DFT results

Formula & Case & Method & Closest aluminum–carbon distance, charge state +3 [Å] & Closest aluminum–carbon distance, charge state +2 [Å] & Closest aluminum–carbon distance, charge state +1 [Å] & Closest aluminum–carbon distance, charge state 0 [Å] & Closest aluminum–carbon distance, charge state -1 [Å] & Closest aluminum–carbon distance, charge state -2 [Å] \\
\hline
diamond (C) & interstitial Al atom & DD-RSH-CAM & 1.71 & 1.70 & 1.73 & 1.82 & 1.76 & 1.78 \\